First-principles data

| formula | symmetry | case | method | remark | result |
|---|---|---|---|---|---|
| manganese disulfide | P3̄m1 | two-dimensional crystal, 2 layers | HSE06 | doubtful | electron affinity (EA) 5.61 eV |
| ScZrSi (scandium zirconium silicide) | P4/nmm | (100)-oriented surface, 4.0 Å film | r2SCAN+rVV10 | - | mean density of states in a window of roughly ±0.2 eV centred on EF 1.743 states/eV per atom |
| Sc3IrRhSn | I4/mmm | - | PBEsol | - | volume per atom 18.2 Å^3/atom |
| Ba₂AlSiP | P2₁/m | (010)-oriented surface, 17.3 Å film | r²SCAN | - | surface energy γ 0.76 J/m2 |
| silver nitrate | P2₁2₁2 | (001)-oriented surface, 15.3 Å film | r2SCAN+SOC | - | surface energy γ 0.29 J/m2 |
| InGa2N3 | Pmn21 | Sn substituting for In, 1 in 4 | PBEsol | - | ΔE_sub 0.71 eV |
| ZrNbSb (zirconium niobium antimonide) | Pnma | - | HSEsol | - | mean density of states in a window of roughly ±0.4 eV centred on EF 0.381 states/eV per atom |
| CoPd₉Cu₂ intermetallic | P4/mmm | neutral hydrogen in an interstitial position, 48-atom cell | r²SCAN | not the ground state; doubtful | total spin magnetic moment of the cell 15.96 μ_B |
| BaMgPtGe₂ (barium magnesium platinum germanide) | I4̄m2 | (100)-oriented surface, 6.6 Å film | LDA | doubtful: it includes the strain energy of another functional's geometry | surface energy γ 1.01 J/m2 |
| CaMgS₂ (calcium magnesium sulfide) | Cmcm | (001)-oriented surface, 8.2 Å film | PBEsol+D3(BJ) | doubtful: it includes the strain energy of another functional's geometry | surface energy γ 0.64 J/m2 |
| Sn₄S₇O | R3m | - | PBEsol | - | bulk modulus 47 GPa |
| KC (potassium carbide) | I4₁/acd | phosphorus atom occupying a carbon lattice site, 1 in 16 | N12 | - | total spin magnetic moment of the cell 1 μ_B; highest spin magnetic moment among all atomic sites 0.269 μ_B |